DFT results

When trigonal Sb2O3 [P3, No. 143] is calculated with GGA-PBE, the ρ_calc is 3.04 g/cc, the formation energy with respect to competing phases is 27 meV/atom and the cohesive energy Ec is 4.21 eV/atom. Measurements on Sb2O3 (phase not stated) find a cohesive energy of 4.14 eV per atom (heats of formation). Measurements on Sb2O3 (valentinite, Pccn) find a density of 5.67 g/cm³. When tetragonal FeZnRb2O4 [I-4, No. 82] is calculated with GGA-PBE, the ρ_calc is 4.42 g/cc, the formation energy with respect to competing phases is 26 meV/atom and the cohesive energy Ec is 3.91 eV/atom. When Mn6RhGa [P4/mmm] is calculated with r²SCAN, the ρ_calc is 7.27 g/cc, the cohesive energy Ec is 3.69 eV/atom and the total DOS at the Fermi energy is 0.58 per eV per atom. When cubic Ni20Ti3Si6 [Fm-3m, No. 225] is calculated with r²SCAN, the ρ_calc is 7.33 g/cc, the formation energy with respect to competing phases is 106 meV/atom, the cohesive energy Ec is 5.08 eV/atom and the total DOS at the Fermi energy is 0.29 per eV per atom. When KNiRuO4 [P-1] is calculated with r2SCAN+U, the ρ_calc is 4.46 g/cc and the formation energy with respect to competing phases is 6 meV/atom. We ran r²SCAN on EuSi3 [I-4m2] and found that its ρ_calc is 4.79 g/cc, its formation energy with respect to competing phases is 236 meV/atom, its cohesive energy Ec is 4.24 eV/atom and its total DOS at the Fermi energy is 0.37 per eV per atom. We ran r2SCAN+rVV10 on cubic In5NaSe4S4 [F-43m, No. 216] and found that its ρ_calc is 4.90 g/cc and its cohesive energy Ec is 3.50 eV/atom. When hexagonal Rb3OI [P63/mmc, No. 194] is calculated with GGA-PBE, the ρ_calc is 3.38 g/cc, the formation energy with respect to competing phases is -23 meV/atom and the cohesive energy Ec is 2.55 eV/atom. When rhombohedral WMg3O6 [R-3, No. 148] is calculated with r²SCAN, the ρ_calc is 5.38 g/cc, the formation energy with respect to competing phases is 33 meV/atom and the cohesive energy Ec is 5.76 eV/atom. When Cs2AgMnCl6 [I4/mmm] is calculated with r2SCAN+U, the ρ_calc is 3.94 g/cc, the formation energy with respect to competing phases is 3 meV/atom and the total DOS at the Fermi energy is 0.12 per eV per atom. We ran r2SCAN+rVV10 on orthorhombic TaAuLi2Te4 [I222, No. 23] and found that its ρ_calc is 6.47 g/cc, its formation energy with respect to competing phases is 65 meV/atom and its cohesive energy Ec is 3.73 eV/atom. We ran r²SCAN on cubic Hg7Gd [Fm-3m, No. 225] and found that its ρ_calc is 12.83 g/cc, its formation energy with respect to competing phases is 54 meV/atom, its cohesive energy Ec is 1.06 eV/atom and its total DOS at the Fermi energy is 0.52 per eV per atom.